* Ba-doped polar orthorhombic Hf0.5Zr0.5O2 (Pca2₁) with Ba on 6.25% of cation sites and charge-compensating vacancies on 3.12% of O sites, +2% biaxially strained (001) film, disorder represented by a single Hf15Zr15Ba2O62 SQS, concerted polarization flip via Pbcm as the oxygens pass between cations from one side of their plane to the other: DFT (r2SCAN) (remark: not checked against measurements) energy barrier for polarization reversal 148.0 meV per formula unit, energy difference between the reversed and initial states at fixed dopant positions 0.9 meV per formula unit, Psp (half the switching charge along c) 67.4 μC/cm²